Calculated properties

Formula	Space group	Functional	Remark	Result
P6_3mc BeO (11-20) grown on P-3m1 Ho2O2Se (0001)	-	r2SCAN+rVV10 with HSE06 band edges	4f levels left out	valence band offset (BeO relative to Ho2O2Se) -2.85 eV; conduction band offset (BeO relative to Ho2O2Se) 3.78 eV
rhombohedral B8Hf2Ti3Zn	No. 166	r2SCAN	-	compression modulus 205 GPa
Fm-3m CaO (100) covered by Fm-3m Pd (111)	-	r2SCAN+rVV10 with HSE06 band edges	this method failed a lab check: a barrier's change between two metals on one substrate	barrier height ΦBn 2.89 eV; barrier height ΦBp 2.42 eV
Fm-3m LiBr(100) on P3121 Te(10-10)	-	r2SCAN+rVV10	-	separation work 0.193 J/m^2; shortest nearest-neighbor distance across the interface 3.36 Å; interfacial dipole shift -0.0540 eV
F-43m ScNiBi(110) on R-3c LaAlO3(10-14)	-	r2SCAN+rVV10 with HSE06 band edges	-	valence band offset (ScNiBi relative to LaAlO3) 4.69 eV; conduction band offset (ScNiBi relative to LaAlO3) -0.348 eV
P4_2/nmc HfO2 (101) grown on P-3m1 Tm2O2S (0001)	-	r2SCAN+rVV10 with HSE06 band edges	4f levels left out	valence band offset (HfO2 relative to Tm2O2S) -1.23 eV; conduction band offset (HfO2 relative to Tm2O2S) 0.940 eV
P4/mbm Ta3B2(110) on Cmc21 Si2N2O(010)	-	r2SCAN+rVV10	-	shortest nearest-neighbor distance across the interface 2.01 Å; interfacial dipole shift 0.250 eV
Fd-3m Ge (110) grown on Immm Na2PtO2 (001)	-	r2SCAN+rVV10 with HSE06 band edges	-	valence band offset (Ge relative to Na2PtO2) 0.885 eV; conduction band offset (Ge relative to Na2PtO2) -1.63 eV
R-3c Ga2O3 (10-11) grown on R-3c TeO3 (10-11), lattice match 3	-	r2SCAN+rVV10 with HSE06 band edges	-	valence band offset (Ga2O3 relative to TeO3) 0.659 eV; conduction band offset (Ga2O3 relative to TeO3) 2.15 eV
Fm-3m NiO (100) grown on C2/m Al2O3 (100)	-	r2SCAN+rVV10 with HSE06 band edges	-	valence band offset (NiO relative to Al2O3) 1.45 eV; conduction band offset (NiO relative to Al2O3) -0.558 eV
HgGe2O5	C2/c	HSE06	-	computed direct band gap 2.97 eV; computed band gap with SOC 2.57 eV
Pt(001) on SrO-ended SrTiO3(001) (cubic perovskite structure)	-	r2SCAN+rVV10 with HSE06 band edges	-	barrier height ΦBn 1.33 eV
P-31m Ta2N (10-10)/R3m InGaZnO4 (11-20)	-	r2SCAN+rVV10	this method failed a lab check: work of separation	separation work 2.97 J/m^2
P6_3/mmc Ti2AlN (0001)/Fm-3m MgO (100), lattice match 2	-	r2SCAN+rVV10	this method failed a lab check: work of separation	separation work 0.855 J/m^2
Pnnm NiSb2 (110)/I-42d CuAlTe2 (110)	-	r2SCAN+rVV10	-	shortest nearest-neighbor distance across the interface 2.40 Å; interfacial dipole shift 0.131 eV
tetragonal ordered In0.75Ga0.25N	No. 121	r2SCAN	-	shear modulus of elasticity 66 GPa; modulus of elasticity in tension 172 GPa
Ti3Zn	Pm-3m	r2SCAN	-	shear modulus of elasticity 55 GPa; modulus of elasticity in tension 142 GPa
Re (0001)/rutile-type SnO2 (110)	-	r2SCAN+rVV10	-	interfacial separation 1.80 Å
P63/mmc V2GaC(0001) on F-43m ZnS(110), fit 3	-	r2SCAN+rVV10	this method failed a lab check: work of separation	separation work 2.60 J/m^2
monolayer ZrSe2 supported on W (111)	-	r2SCAN+rVV10	the sheet didn't stay whole	unrelaxed work of adhesion 2.20 J/m^2; interfacial spacing 1.86 Å; contact work function 4.20 eV; sheet-induced vacuum level shift 0.884 eV
R-3m Y2C (10-14)/Cmcm ZrSi2 (010)	-	r2SCAN+rVV10	-	shortest nearest-neighbor distance across the interface 2.30 Å
P63/mmc Ti2GaN(0001) on 4H SiC(0001)B, fit 3	-	r2SCAN+rVV10	-	shortest nearest-neighbor distance across the interface 2.27 Å; interfacial dipole shift -0.278 eV
C2/c Pd5B2 (100)/R-3 ZnPdF6 (01-12)	-	r2SCAN+rVV10	this method failed a lab check: work of separation	separation work 2.27 J/m^2
tetragonal MgNi2Rh3Y3	No. 107	r2SCAN	the magnetic order is undecided	largest atom-resolved magnetic moment 0.35 μB; Js 0.04 T; unsigned degree of spin polarisation at EF 14 %; E(lowest non-FM order) − E(FM) 0.0 meV per magnetic atom
Pm-3m BaMoO3 (110)/Fd-3m Lu2Sn2O7 (110)	-	r2SCAN+rVV10	-	shortest nearest-neighbor distance across the interface 1.95 Å; interfacial dipole shift -0.260 eV
P6_3/mmc BaNiO3 (10-10) grown on P4_2/mnm TiO2 (101)	-	r2SCAN+rVV10 with HSE06 band edges	-	valence band offset (BaNiO3 relative to TiO2) 0.0962 eV; conduction band offset (BaNiO3 relative to TiO2) -0.0815 eV
Sc3MnO	Pm-3m	r2SCAN	-	cell volume per atom 17.2 A^3/atom
Fm-3m LiCl(100) on P42/nmc HfO2(001)	-	r2SCAN+rVV10 with HSE06 band edges	-	valence band offset (LiCl relative to HfO2) 0.258 eV; conduction band offset (LiCl relative to HfO2) 1.85 eV
tetragonal Hf2O6Pb	No. 136	r2SCAN	-	cell volume per atom 13.1 A^3/atom
tetragonal C3Pa2Y	No. 139	r2SCAN	-	compression modulus 169 GPa
P6_3/mmc V2AlC (10-10)/P4_2/mnm GeO2 (100)	-	r2SCAN+rVV10	this method failed a lab check: work of separation	separation work 2.19 J/m^2
Fm-3m LiF (100) covered by Cmcm BaPd (010)	-	r2SCAN+rVV10 with HSE06 band edges	this method failed a lab check: a barrier's change between two metals on one substrate	barrier height ΦBn 3.81 eV; barrier height ΦBp 8.04 eV